Calculated properties

Crystal, Symmetry, Case, Functional, Remark, Result
the gas-phase dissociative ionization e⁻ + Ta(NtBu)F → TaF⁺ + NtBu + 2 e⁻, -, -, CCSD(T)//ωB97X-D3(BJ), not checked against measurements; a large triples correction, "Eth (thermochemical, 0 K) 13.72 eV"
pristine (010) facet of β-phase Ga₂O₃, -, "Si atom (in C4H12N2Si; bonded to 2 N, and to 2 O of the surface) of reacted SiH(NMe2)3 (split into C4H12N2Si (on Ga and O), H (on Ga) and C2H6N (on Ga)), adsorption density 0.73 nm⁻²", PBEsol ΔSCF on r2SCAN+rVV10 geometries, "not checked against measurements; the surface is metastable, as it has a lower form; other products may be lower", Si 2p3/2 CLS vs. Si bonded to H and 3 N in gas-phase SiH(NMe2)3 1.85 eV
Al1 N1, -, "Hf_{Al}–Si_{Al}, energetically preferred configuration in each charge state", DD-r2SCAN, not checked against measurements, "lowest eigenvalue of the elastic dipole tensor in charge state 0 (positive for lattice expansion) 7.8 eV; intermediate eigenvalue of the elastic dipole tensor in charge state 0 (positive for lattice expansion) 10.6 eV; highest principal component of the elastic dipole tensor, P_max (charge state 0, positive for expansion of the host) 13.8 eV"
amorphous indium gallium zinc oxide with an atomic ratio of In:Ga:Zn = 10:1:1, -, "O atom (bonded to 4 In; 3.41 Å from the defect) (the higher in shift of 2 such) at an O vacancy (charge +2; the missing O was bonded to 2 In and 1 Zn; nearest metals Zn at 2.2 Å, In at 2.3 Å, In at 2.9 Å, Ga at 3.0 Å and In at 3.6 Å)", r²SCAN, "not checked against measurements; a learned potential made the glass; without the cell's charged background, about 0.2 eV higher per unit of positive charge; with the core hole its sign may differ", "initial-state O 1s core-level binding energy shift relative to the O average in the defect-free film 0.41 eV; O 1s BE shift (initial state only, same atom, defective minus pristine) 0.16 eV"
(111)Si/SiO₂ structure (model no. 2), -, Si atom (bonded to 1 O at 1.55 Å and 3 Si at 2.36 to 2.41 Å; 1.5 Å from the defect's centre; 0.7 Å into the Si from the interface) at an O dangling bond (backed by one Si) (charge -1; 0.8 Å into the amorphous SiO2 from the interface) in a stack, HSE06 ΔSCF, atoms' shifts narrowly missed their lab check; one small model of the interface; the frozen core made Si's shifts 12% too large in test molecules, Si 2p binding energy shift with respect to the average in the interior of defect-free silicon -0.82 eV
Al2 As1 Sb1, "P4̄m2, No. 115", "Cd_{Al}, ordered phase of the alloy", r2SCAN+rVV10, -, Bader charge on Cd for defect charge state q = -1 0.42 e
Cd1 Mg3 Te4, "P4̄3m, No. 215", "Cuᵢ, ordered phase of the alloy", DD-RSH-CAM, -, "shortest Cu–Te separation, defect charge +1 2.73 Å; shortest Cu–Cd separation, defect charge -1 2.54 Å"
monoclinic HfO₂, -, "S_{O}–Cuᵢ, charge +2, spin 1/2, on the O site with 3 Hf at a mean 2.08 Å, about C1 symmetry, nucleus: O with 1 Cu at 1.93 Å and 3 Hf at 2.12 to 2.26 Å, 1.93 Å from the atom with the most spin", PBEsol on HSE06 geometries, -, ¹⁷O isotropic hyperfine coupling constant -31.7 MHz; ¹⁷O anisotropic hfi parameter (A∥ − a)/2 -15.3 MHz; ¹⁷O quadrupolar coupling constant CQ -3.85 MHz; atomic spin population (Voronoi partitioning) 0.092 electrons
3C-SiC, F-43m, "interstitial Mo, in the lowest form on its migration path", r²SCAN, not checked against measurements, "minimum principal component of the elastic dipole tensor, charge state +1, Fermi level at the valence band maximum (positive for expansion) 22.1 eV; middle of the three eigenvalues of the elastic dipole P, charge state q = +1, Fermi level pinned at the VBM, P > 0 for expansion 24.4 eV; elastic dipole tensor, max. principal value (q = +1, EF at VBM, > 0 for expansion) 32.1 eV"
interfacial Bi at coincident Mo(110)/TiN(001), -, "lowest-energy site, one solute atom per 0.84 nm², 12:10 surface unit cell match, twist angle 26.2°, TiN strain -1.9% and -4.1%", r²SCAN, "an idealized interface, with no sites tried inside the TiN", shortest Bi-Mo distance from the solute 2.78 Å; Bi solute charge from Bader analysis -0.25 e; Voronoi volume of the Bi solute 19.3 Å³
reaction MoCp(CO)2(NO)* → Mo(cyclo[CCHCHCHCH])(CO)2(NO)* + H* on Mo(321) precovered with 10.8 NH per nm², -, supercell area of 1.67 nm², rev-vdW-DF2, "this method missed its lab check on clean surfaces' barriers; the barrier may be far too high, as the path may not begin at the reactant's lowest pose; it binds differently on the clean surface", "ΔEa,app (covered − clean), with gas-phase reference states 4.73 eV"
homogeneous gas reaction in which GeCl₄ and SiF₄ swap ligands to yield GeCl₃F and SiClF₃, -, -, ωB97M-V//ωB97X-D3(BJ), not checked against measurements, "ΔH of reaction at 298 K 57.4 kJ mol⁻¹; ΔrG(100 °C, 1 bar) 48.2 kJ mol⁻¹; ΔrG(200 °C, 1 bar) 45.6 kJ mol⁻¹; ΔrG(300 °C, 1 bar) 42.9 kJ mol⁻¹; ΔrG(400 °C, 1 bar) 40.3 kJ mol⁻¹"